DFT results

Task: estimate the DD-PBE0 on HSE06 geometries result for the $\mathrm{Mn_{Ga}}$-$\mathrm{Li_{Ga}}$ associate in wurtzite GaN (P6$_{3}$mc, No. 186) (charge +1, spin 1/2, about Cs symmetry, nucleus: Ga with 4 N at 1.93 to 1.95 Å, 5.19 Å from the atom with the most spin) (remark: the ground state is unsure; may not be the lowest state of this charge; may be spin-contaminated; the isotropic part lacks core polarization).
Answer: ⁶⁹Ga isotropic hyperfine coupling 93.4 MHz and Ga-69 dipolar hyperfine constant A$_{dip}$ (A∥ = A$_{iso}$ + 2A_dip) -1.35 MHz